Computed values

crystal  symmetry  system  theory  electron work function [eV]
(11-20) ZnMoN₂ surface  No. 194  thickness t = 7.2 Å  SG4  3.84